Calculated properties

HSE06 gives F6Rb2Se in Fm-3m a theoretical band gap of 5.63 eV.
r²SCAN+rVV10 gives AuInCl6 in C2 (no spin) a formation energy of -0.92 eV per atom.
learned potential, on a structure that it relaxed and DFT didn't predicts that the ErNi2Si2(112) surface in P4/nmm has an adsorption energy of H by a learned potential, on a structure that it relaxed and DFT didn't of -0.61 eV, an adsorption energy of N by a learned potential, on a structure that it relaxed and DFT didn't of -0.53 eV and an adsorption energy of H less that of N by a learned potential, on a structure that it relaxed and DFT didn't of -0.07 eV.
r2SCAN predicts that the (001) surface of NdNiGe in P4/nmm (no spin) has a surface energy of 0.57 J/m².
r2SCAN predicts that O6RhScSr3 in R-3c has a magnetic moment of 0.00 μB per atom.
r²SCAN+rVV10 predicts that the Au2LiSc(331) surface in Fm-3m has a surface energy of 1.31 J/m².
r2SCAN predicts that calcium fluoroberyllate (CaBeF4) in Cmcm has a density of 2.91 g/cm³, an energy above competing phases of 14 meV/atom and a cohesive energy of 5.46 eV/atom.
r2SCAN gives Cu: the Cu(111) surface with 3 O added, structure f97b16 an energy from the start of -0.27 eV.
r²SCAN+D4 gives O4TeZr in P21/c a volume of 12.9 Å³ per atom.
r2SCAN gives Na4BaO3 in C2/m a density of 3.61 g/cm³ and a cohesive energy of 3.51 eV/atom.
rev-vdW-DF2 gives Br6Cd2Sr in P-31m a density of 4.60 g/cm³ and an energy above competing phases of 34 meV/atom.
r2SCAN predicts that the Ga3Zr2(100) surface in Fdd2 has a work function of 3.86 eV.
r²SCAN+rVV10 predicts that a (101) slab of tricadmium silicate (Cd3SiO5) in P4/nmm has a semilocal electron affinity of 4.79 eV and a semilocal ionisation energy of 6.33 eV.
r²SCAN+rVV10 predicts that Ag6Ba2S5 in P-1 has a density of 6.08 g/cm³, an energy above competing phases of 25 meV/atom and a cohesive energy of 3.81 eV/atom.
r²SCAN+rVV10 gives Ti3Pt in Pm-3n a formation energy of -0.69 eV per atom.
r²SCAN+rVV10 predicts that AcP in Fm-3m has a formation energy of -1.75 eV per atom.